Computed values

According to rev-vdW-DF2, the (010) surface of HgCd2S2Se (Imm2) (6.3 Å slab) (remark: doubtful: it includes the strain energy of another functional's geometry) has a surface energy of 0.44 J/m².

At the WC level, a substitutional ruthenium impurity at the platinum site (Ru(Pt)) in L12-ordered PtFe3 (1/8 substitution) (remark: doubtful) shows a net spin moment of the cell of 65.31 μB.

At the HSE06 level, the (0001) surface of Pt2Te (P6_3/mmc) (17.4 Å slab) shows a density of states within about 0.2 eV of the Fermi level of 0.268 states/eV per atom.

At the r²SCAN level, the (100) surface of In5PAs4 (I4/mmm) (7.9 Å film) shows a work function of 4.87 eV.

According to r2SCAN+rVV10, CoMnSb (Fm-3m) has a density of states within about 0.4 eV of the Fermi level of 0.404 states/eV per atom, a spin polarisation near the Fermi level of 21.25 % and a largest spin moment on one atom of 4.053 μB.

At the r²SCAN level, AlIn2N2As (Imm2) shows a density of states within about 0.4 eV of the Fermi level of 0.036 states/eV per atom.

At the HISS level, a substitutional germanium impurity at the sulfur site (Ge(S)) in 1T-NbS2 (P-3m1) (1/18 substitution) shows a density of states within about 0.4 eV of the Fermi level of 0.409 states/eV per atom.

At the PBEsol0 level, α-PbO2-type GeO2 shows a calculated band gap of 4.60 eV. When GeO2 (rutile, P42/mnm) is measured, the band gap is 4.68 eV.

At the vdW-DF2 level, V2Se (P4/nmm) shows a density of states within about 0.4 eV of the Fermi level of 0.779 states/eV per atom.

At the r²SCAN level, the (010) surface of HfCu2S3 (P2_1/m) (7.3 Å slab) shows a mean distance to the nearest neighbour of 2.258 Å, a distance between the film's outermost nuclei of 6.144 Å and a shortest distance between two atoms of 2.173 Å.

At the HSE06 level, the (010) surface of B4P2AsSb (Cm) (6.7 Å film) shows a mean distance to the nearest neighbour of 1.969 Å, a distance between the film's outermost nuclei of 5.817 Å and a shortest distance between two atoms of 1.897 Å.

According to r2SCAN+D3(BJ), a neutral sulfur vacancy defect (Vac(S)) in AuNaS (P6_3/mmc) (24 atoms/cell) (remark: doubtful) has a net spin moment of the cell of 0.001 μB.

At the PBEsol level, the (110) surface of ZnNiHfMg (F-43m) (6.7 Å slab) shows a density of states within about 0.2 eV of the Fermi level of 0.822 states/eV per atom.

At the HSE06 level, NaInGe2O6 (C2/c) shows a calculated widest gap near the Fermi level of 4.392 eV and a calculated gap between filled and empty levels of 4.392 eV.

According to r²SCAN, a neutral zinc-on-palladium antisite defect (Zn(Pd)) in ZnPd2Sr (C2/m) (36 atoms/cell) has a density of states within about 0.4 eV of the Fermi level of 0.337 states/eV per atom.

At the PBEsol level, the (0001) surface of ilmenite-type SnZnO3 (18.7 Å slab) shows an ionization potential of 6.91 eV.

According to r2SCAN+D3(BJ)-ATM, the (110) surface of Ag2GeSbS4 (Pmn2_1) (10.3 Å slab) has an electron affinity of 3.46 eV.

At the MACE-MPA-0 (machine-learned potential) level, Ta3VMn4Co8 (Pm-3m) shows a bulk modulus of 192 GPa.

At the PBEsol level, AgNi3Rh2Al2 (P-4m2) shows a net magnetic moment of 0.10 μB per atom.

At the HISS+SOC level, the (010) surface of CaLaAgTe3 (P21/m) (8.7 Å film) shows an ionization potential of 5.31 eV.

At the r²SCAN level, the (001) surface of Au2Y3Ge4 (C2/m) (16.0 Å slab) shows a work function of 4.16 eV.

According to PBEsol, Ni4ScAs2 (P4_2/mnm) has a volume of 13.0 Å³ per atom.

According to PBEsol, CdZnSe4 (P2_1/c) has a mean electron effective mass of 0.27 electron masses.

According to vdW-DF-cx, Ga2AlZn3Au3Ti3 (P-1) (remark: doubtful: it includes the strain energy of another functional's geometry) has an energy of mixing from TiAuZnGa and TiAuZnAl in the Pmmm structure of 0.251 meV/atom.